Calculated properties

r²SCAN predicts that RhPt3 (I4/mmm) has a reflectivity at 450 nm of 73 %, a reflectivity at 550 nm of 76 %, a reflectivity at 633 nm of 76 % and a reflectivity at 650 nm of 77 %.
r²SCAN predicts that Au2SrGe (Cmcm) has a reflectivity at 450 nm of 56 %, a reflectivity at 550 nm of 51 %, a reflectivity at 633 nm of 45 % and a reflectivity at 650 nm of 45 %.
r²SCAN gives Rh6CaSi3As (P-6m2) a reflectivity at 450 nm of 45 %, a reflectivity at 550 nm of 53 %, a reflectivity at 633 nm of 53 % and a reflectivity at 650 nm of 52 %.
r²SCAN predicts that Ga5In3Sr2 (P-4m2) has a reflectivity at 450 nm of 62 %, a reflectivity at 550 nm of 58 %, a reflectivity at 633 nm of 61 % and a reflectivity at 650 nm of 61 %.
r²SCAN gives La5Zn2In5 (C2/m) a reflectivity at 450 nm of 57 %, a reflectivity at 550 nm of 59 %, a reflectivity at 633 nm of 59 % and a reflectivity at 650 nm of 59 %.
r²SCAN+rVV10 gives PtLa4PSe2 (P2/m) a reflectivity at 450 nm of 27 %, a reflectivity at 550 nm of 24 %, a reflectivity at 633 nm of 18 % and a reflectivity at 650 nm of 21 %.
r²SCAN gives Sn3Ag4MgLa2 (P-4m2) a reflectivity at 450 nm of 48 %, a reflectivity at 550 nm of 50 %, a reflectivity at 633 nm of 51 % and a reflectivity at 650 nm of 50 %.
r²SCAN gives Zn9Ni3Sr (C2/m) a reflectivity at 450 nm of 61 %, a reflectivity at 550 nm of 59 %, a reflectivity at 633 nm of 59 % and a reflectivity at 650 nm of 60 %.
r²SCAN gives Co2FeScC (P4/mmm) a reflectivity at 450 nm of 47 %, a reflectivity at 550 nm of 50 %, a reflectivity at 633 nm of 48 % and a reflectivity at 650 nm of 48 %.
r²SCAN predicts that AlRu4Ti3 (R-3m) has a reflectivity at 450 nm of 60 %, a reflectivity at 550 nm of 58 %, a reflectivity at 633 nm of 58 % and a reflectivity at 650 nm of 57 %.
r²SCAN gives CaHf2Pt2 (I4/mmm) a reflectivity at 450 nm of 41 %, a reflectivity at 550 nm of 38 %, a reflectivity at 633 nm of 48 % and a reflectivity at 650 nm of 50 %.
r²SCAN predicts that TaZr2Mg (Pmmm) has a reflectivity at 450 nm of 55 %, a reflectivity at 550 nm of 58 %, a reflectivity at 633 nm of 58 % and a reflectivity at 650 nm of 59 %.